At the detailed balance with unit sticking on rev-vdW-DF2 level, CH<sub>3</sub>CH(CH<sub>3</sub>)OH on the (110) surface of molybdenum (remark: this method missed its lab check on binding energies) shows a log10 of the desorption rate constant in s⁻¹ at 200 °C of 6.5, a log10 of the desorption rate constant in s⁻¹ at 300 °C of 8.3 and a log10 of the desorption rate constant in s⁻¹ at 400 °C of 9.5. According to detailed balance with unit sticking on RPBE//rev-vdW-DF2, AlH<sub>2</sub>Cl on Al-terminated Al<sub>3</sub>Ti(110) (remark: the same calculation in rev-vdW-DF2 missed its lab check on binding energies) has a log10 of the desorption rate constant in s⁻¹ at 200 °C of 2.6, a log10 of the desorption rate constant in s⁻¹ at 300 °C of 5.0 and a log10 of the desorption rate constant in s⁻¹ at 400 °C of 6.8. At the detailed balance with unit sticking on RPBE//rev-vdW-DF2 level, AlClF<sub>2</sub> adsorbed on the Al/Co-terminated CoAl(110) surface (remark: the same calculation in rev-vdW-DF2 missed its lab check on binding energies) shows a log10 of the desorption rate constant in s⁻¹ at 200 °C of 5.4, a log10 of the desorption rate constant in s⁻¹ at 300 °C of 7.4 and a log10 of the desorption rate constant in s⁻¹ at 400 °C of 8.7. According to detailed balance with unit sticking on rev-vdW-DF2, SiBr<sub>2</sub> adsorbate on the silicon-terminated (112) face of tetragonal-phase MoSi<sub>2</sub> (remark: this method missed its lab check on binding energies) has a log10 of the desorption rate constant in s⁻¹ at 200 °C of -5.4, a log10 of the desorption rate constant in s⁻¹ at 300 °C of -1.5 and a log10 of the desorption rate constant in s⁻¹ at 400 °C of 1.2. According to detailed balance with unit sticking on optB88-vdW//rev-vdW-DF2, Ru(EtCp)2 adsorbed on Ru(10-11) (remark: the same calculation in rev-vdW-DF2 missed its lab check on binding energies) has a log10 of the desorption rate constant in s⁻¹ at 200 °C of 0.2, a log10 of the desorption rate constant in s⁻¹ at 300 °C of 3.3 and a log10 of the desorption rate constant in s⁻¹ at 400 °C of 5.4. According to detailed balance with unit sticking on RPBE//rev-vdW-DF2, TiF<sub>4</sub> adsorbate on Al-terminated γ-TiAl (110) (remark: the same calculation in rev-vdW-DF2 missed its lab check on binding energies) has a log10 of the desorption rate constant in s⁻¹ at 200 °C of 2.5, a log10 of the desorption rate constant in s⁻¹ at 300 °C of 5.1 and a log10 of the desorption rate constant in s⁻¹ at 400 °C of 6.9. At the detailed balance with unit sticking on r2SCAN+rVV10//rev-vdW-DF2 level, SiH3F adsorbed on Ir(211) (remark: the same calculation in rev-vdW-DF2 missed its lab check on binding energies; some starts fell apart, so it may be short-lived) shows a log10 of the desorption rate constant in s⁻¹ at 200 °C of 10.3, a log10 of the desorption rate constant in s⁻¹ at 300 °C of 10.9 and a log10 of the desorption rate constant in s⁻¹ at 400 °C of 11.4. At the detailed balance with unit sticking on r2SCAN+rVV10//rev-vdW-DF2 level, Rh(CH<sub>2</sub>CHCH<sub>2</sub>)(CO)<sub>2</sub> adsorbed on the Al/Rh-terminated RhAl(110) surface (remark: the same calculation in rev-vdW-DF2 missed its lab check on binding energies) shows a log10 of the desorption rate constant in s⁻¹ at 200 °C of -16.1, a log10 of the desorption rate constant in s⁻¹ at 300 °C of -10.0 and a log10 of the desorption rate constant in s⁻¹ at 400 °C of -5.8. According to detailed balance with unit sticking on r2SCAN+rVV10//rev-vdW-DF2, HN(CH<sub>3</sub>)<sub>2</sub> adsorbed on the Al/Sc-terminated Al<sub>3</sub>Sc(111) surface (remark: the same calculation in rev-vdW-DF2 missed its lab check on binding energies) has a log10 of the desorption rate constant in s⁻¹ at 200 °C of 4.5, a log10 of the desorption rate constant in s⁻¹ at 300 °C of 6.6 and a log10 of the desorption rate constant in s⁻¹ at 400 °C of 8.0. At the detailed balance with unit sticking on r2SCAN+rVV10//rev-vdW-DF2 level, surface-bound SiCl<sub>3</sub>F on PtSi (011) in the b < a < c axis setting, Si-terminated (remark: the same calculation in rev-vdW-DF2 missed its lab check on binding energies) shows a log10 of the desorption rate constant in s⁻¹ at 200 °C of 12.2, a log10 of the desorption rate constant in s⁻¹ at 300 °C of 12.8 and a log10 of the desorption rate constant in s⁻¹ at 400 °C of 13.2. At the detailed balance with unit sticking on optB88-vdW//rev-vdW-DF2 level, NH<sub>3</sub> on Si-terminated NbSi<sub>2</sub>(10-12) (remark: the same calculation in rev-vdW-DF2 missed its lab check on binding energies) shows a log10 of the desorption rate constant in s⁻¹ at 200 °C of 7.5, a log10 of the desorption rate constant in s⁻¹ at 300 °C of 8.9 and a log10 of the desorption rate constant in s⁻¹ at 400 °C of 9.8. According to detailed balance with unit sticking on r2SCAN+rVV10//rev-vdW-DF2, cyclo[CH2CH2CH2CH2CH2] adsorbed on Si-terminated Mo3Si(110) (remark: the same calculation in rev-vdW-DF2 missed its lab check on binding energies) has a log10 of the desorption rate constant in s⁻¹ at 200 °C of 10.9, a log10 of the desorption rate constant in s⁻¹ at 300 °C of 11.7 and a log10 of the desorption rate constant in s⁻¹ at 400 °C of 12.2. According to detailed balance with unit sticking on RPBE//rev-vdW-DF2, surface-bound NH<sub>3</sub> on aluminum-terminated θ-CuAl<sub>2</sub>(001) (remark: the same calculation in rev-vdW-DF2 missed its lab check on binding energies) has a log10 of the desorption rate constant in s⁻¹ at 200 °C of 10.2, a log10 of the desorption rate constant in s⁻¹ at 300 °C of 11.1 and a log10 of the desorption rate constant in s⁻¹ at 400 °C of 11.7. At the detailed balance with unit sticking on rev-vdW-DF2 level, HN(CH<sub>3</sub>)<sub>2</sub> on the (0001) surface of cobalt (remark: this method missed its lab check on binding energies) shows a log10 of the desorption rate constant in s⁻¹ at 200 °C of 6.1, a log10 of the desorption rate constant in s⁻¹ at 300 °C of 7.9 and a log10 of the desorption rate constant in s⁻¹ at 400 °C of 9.2. At the detailed balance with unit sticking on rev-vdW-DF2 level, SiH<sub>3</sub>F on the (110) surface of tungsten (remark: this method missed its lab check on binding energies) shows a log10 of the desorption rate constant in s⁻¹ at 200 °C of -12.1, a log10 of the desorption rate constant in s⁻¹ at 300 °C of -7.1 and a log10 of the desorption rate constant in s⁻¹ at 400 °C of -3.6. According to detailed balance with unit sticking on optB88-vdW//rev-vdW-DF2, MoO<sub>2</sub>Cl<sub>2</sub> on Mo/N-terminated β-Mo<sub>2</sub>N(001) (remark: the same calculation in rev-vdW-DF2 missed its lab check on binding energies) has a log10 of the desorption rate constant in s⁻¹ at 200 °C of -38.3, a log10 of the desorption rate constant in s⁻¹ at 300 °C of -28.4 and a log10 of the desorption rate constant in s⁻¹ at 400 °C of -21.4.